DFT results

hexagonal TiPd2In [P6_3/mmc] was studied in DFT-HSE06 (remark: doubtful: it includes the strain energy of another functional's geometry), where its E_form equals -0.7 eV atom⁻¹. A Te_Sc center in zircon scandium vanadate (1 of 8 replaced) was studied in DFT-r2SCAN, where its theoretical energy separation between the highest filled and lowest empty states equals 0.749 eV. A neutral As-on-Li antisite in Li2CaZrAs4 [P4mm] (32-atom cell) was studied in optB88-vdW, where its DOS within ~0.4 eV of E_F equals 0.252 states/eV per atom. A neutral V_As center (site 2 of 3) in tetragonal Sr2AgCu3As4 [P-4m2] (30 atoms/cell) was studied in DFT-HSE06, where its DOS within ~0.4 eV of E_F equals 0.273 states/eV per atom. SnNi2Se2S [C2/m] was studied in SevenNet-l3i5 (machine-learned potential), where its mean atomic volume equals 20 A^3/atom. A neutral V_Au center in monoclinic Pd2Au2AgCu2 [C2/m] (28 atoms/cell) was studied in DFT-PBEsol, where its DOS within ~0.4 eV of E_F equals 0.340 states/eV per atom. A neutral V_Ir center in tetragonal Ru2IrCuAl4 [P4/mmm] (32 atoms/cell) was studied in DFT-r2SCAN, where its average outward breathing displacement of the defect's nearest neighbours equals 0.014 Å and its largest displacement of a host atom equals 0.073 Å. A neutral V_Zn center in tetragonal RuCu3Zn4 [P4/mmm] (32-atom simulation cell, with respect to the elemental phases) was studied in r2SCAN+SOC (remark: doubtful: it includes the strain energy of another functional's geometry), where its energy of formation equals 1.5 eV. A Si_S center in 1T-niobium disulfide (5.56% Si-doped) was studied in MS1, where its DOS within ~0.4 eV of E_F equals 0.485 states/eV per atom. Within DFT-r2SCAN, the (110) tetragonal W2IrPt surface [P4/mmm] (3.9 Å thick film) is found to have a specific surface energy of 3.0 J/m^2. Within HSE06+D3(BJ), P substituting for Se (site 2 of 4) in Ta7Se12 [C2/m] (1 in 24) is found to have a DOS within ~0.4 eV of E_F of 0.332 states/eV per atom. Within DFT (LDA), the (11-20) surface of Ca4N2ClI [R-3m] (7.4 Å film) (remark: doubtful: it includes the strain energy of another functional's geometry) is found to have a specific surface energy of 1.0 J/m^2.